Computed values

When the product complex of the gas-phase ligand exchange Ti(CH3)3Cl + Al(CH3)3 → Ti(CH3)4 + Al(CH3)2Cl (singlet) is calculated with ωB97X-D3(BJ), the scissile Ti–Cl bond distance is 2.42 angstrom, the Mayer bond order of the Ti–Cl bond broken in the reaction is 0.63, the scissile Al–C bond distance is 2.05 angstrom, the Mayer bond order of the Al–C bond broken in the reaction is 0.71, the separation of the titanium and carbon atoms between which the reaction forms a bond is 2.41 angstrom and the Ti-C Mayer bond order (bond formed by the reaction) is 0.45.

We ran ωB97X-D3(BJ) on the product complex of the gas-phase ligand exchange TiH(N(CH3)2)2Cl + SiH4 → TiH2(N(CH3)2)2 + SiH3Cl (spin-zero state) and found that its scissile Ti–Cl bond distance is 4.38 angstrom, its Mayer bond order of the Ti–Cl bond broken in the reaction is 0.04, its scissile Si–H bond distance is 1.73 angstrom, its Mayer bond order of the Si–H bond broken in the reaction is 0.42, its separation of the titanium and hydrogen atoms between which the reaction forms a bond is 1.78 angstrom and its Ti-H Mayer bond order (bond formed by the reaction) is 0.50.

We ran ωB97X-D3(BJ) on the homogeneous gas reaction TiCl4 + GeH2 → Ti(GeH2Cl)Cl3 (bond insertion) and found that its r(Ti–Cl) of the reacting bond in the first reactant is 2.16 angstrom, its MBO(Ti–Cl) for the reacting bond in the first reactant is 1.20 and its first reactant's Hirshfeld charge on titanium is 0.42 e.

When the gas-phase protolysis Ti(CH3)Cl3 + H2O2 → Ti(CH3)(OOH)Cl2 + HCl is calculated with ωB97X-D3(BJ), the r(Ti–Cl) of the reacting bond in the first reactant is 2.17 angstrom, the MBO(Ti–Cl) for the reacting bond in the first reactant is 1.15, the first reactant's Hirshfeld charge on titanium is 0.45 e, the H–O interatomic distance for the bond undergoing reaction in the second reactant is 0.97 angstrom and the Mayer bond order in reactant 2 of the H–O bond involved in the reaction is 0.98.